DFT results

Formula, Case, Functional, Remark, "ΔE_f per adsorbate at 10.9 nm^-2 vs. CH4(g) and H2(g), mean [eV]", "ΔE_f per adsorbate at 11.9 nm^-2 vs. CH4(g) and H2(g), mean [eV]"
adlayer of CH3C on the Si termination of Mo5Si3(110), surface cell area 1.01 nm², r²SCAN+rVV10//rev-vdW-DF2, "not checked against measurements; at best metastable in rev-vdW-DF2; a forced packing, past saturation", 2.64, 2.98